Simulation summary

PET-OMat-S+D3(BJ) (machine-learned potential) gives indium-site gold (Au_In) in indium monoantimonide [No. 156] (1 of 18 replaced) a substitution energy E_sub of 0.91 eV.
GGA-PBEsol gives S substituting for N (3-fold site) in YMoN3 [Cmcm] (8.33% S) a theoretical largest energy gap near the Fermi level of 0.512 eV and a theoretical occupied-unoccupied gap of 0.000 eV.
mBJ gives SnCdAg2Te2SSe [No. 1] a lowest photon energy hν with α ≥ 10 μm⁻¹ of 1.817 eV, a power reflection coefficient at 589 nm of 24.45 %, a refractive index n (λ = 589 nm) of 2.773, an extinction coefficient k at 589 nm of 0.668, a refractive index n (λ = 193 nm) of 1.807 and an extinction coefficient k at 193 nm of 1.772.
r²SCAN predicts that Cu6ZrHf [No. 148] has a formation enthalpy of -0.10 eV atom⁻¹.
r2SCAN-L gives VNbC [No. 156] a mean density of states in a window of roughly ±0.4 eV centred on EF of 0.580 states/eV per atom.
SOGGA predicts that BiAgPd3Ni3 [No. 38] has an atomic volume of 14.2 Å3/atom.
r2SCAN+D3(BJ) gives the (100) face of AlTi2 [No. 62] (slab thickness = 10.2 Å) a mean density of states in a window of roughly ±0.2 eV centred on EF of 0.966 states/eV per atom.
r²SCAN predicts that the (100) face of AlAu6Pd2 [No. 12] (slab thickness = 7.0 Å) has a mean density of states in a window of roughly ±0.2 eV centred on EF of 0.309 states/eV per atom.
GGA-PBEsol gives a neutral nitrogen monovacancy (V_N) (next to 4 Al) in Al5InN3As3 [No. 8] (36-atom supercell) a mean density of states in a window of roughly ±0.4 eV centred on EF of 0.116 states/eV per atom.
SevenNet-0 (machine-learned potential) gives the (110) face of chalcopyrite AISe (slab thickness = 4.3 Å) a surface energy γ of 0.21 J/m2.
r²SCAN predicts that indium-site lead (Pb_In) in VInMgO4 [No. 74] (1 of 4 replaced) has a mean density of states in a window of roughly ±0.4 eV centred on EF of 0.194 states/eV per atom, a spin polarisation of the electronic states near the Fermi level of 99.95 %, a net magnetic moment of the simulation cell (spin only) of 6.998 μB and a largest single-site spin moment (m_max) of 1.674 μB.
r²SCAN gives a neutral N vacancy (next to 2 Al and 3 Mg) in Mg3InAlN4 [Cc] (36-atom cell) an average displacement of first-nearest-neighbor atoms away from the defect site of 0.157 Å and a maximum change in position of a host atom of 0.357 Å.
r²SCAN gives Co substituting for Al in Pt3Al [P4/mbm] (1 in 8) (remark: doubtful) a net magnetic moment of the simulation cell (spin only) of 3.086 μB.
rev-vdW-DF2 gives SnAu4PdAs2 [No. 71] (remark: doubtful: it includes the strain energy of another functional's geometry) a formation enthalpy of 0.06 eV atom⁻¹.
r2SCAN+SOC gives Zn4Rh4MgLi3 [No. 8] (remark: doubtful: it includes the strain energy of another functional's geometry) a formation enthalpy of -0.30 eV atom⁻¹.
GGA-PBEsol gives Ti4CoIr3As4 [P-43m] a birefringence (ne − no) of 0.000.
GGA-PBEsol gives the (110) face of CuAu2Ti [No. 123] (slab thickness = 4.2 Å) (remark: doubtful) a net magnetization of 0.22 μ_B/atom.
LDA gives the (100) face of PtK2Sb2 [No. 63] (slab thickness = 13.8 Å) (remark: doubtful: it includes the strain energy of another functional's geometry) a surface energy γ of 0.25 J/m2.
optB88-vdW predicts that a sheet of Mo4WS10 [No. 8] (2L) has a mh* (harmonic average over directions) of 0.991 m_e.
HSE gives magnesium-site silver (Ag_Mg) (site 2 of 6) in ZnMg3O4 [No. 160] (x_Ag = 16.7%) (remark: doubtful) a theoretical largest energy gap near the Fermi level of 1.771 eV.
GGA-PBEsol predicts that CuAgAsO4 [No. 82] has an atomic volume of 13.2 Å3/atom.
HSE predicts that In substituting for Sn in SnSiTe3 [P-1] (1 in 6) has a theoretical occupied-unoccupied gap of 0.000 eV.
r²SCAN gives a neutral Au vacancy in BaAuIn2Ge [I4mm] (25-atom cell) an average displacement of first-nearest-neighbor atoms away from the defect site of -0.079 Å and a maximum change in position of a host atom of 0.121 Å.
r2SCAN+SOC gives Pb substituting for Pd (11-fold site) in hexagonal Pd2Ge [P-62m] (16.7% Pb) a mean density of states in a window of roughly ±0.4 eV centred on EF of 0.353 states/eV per atom.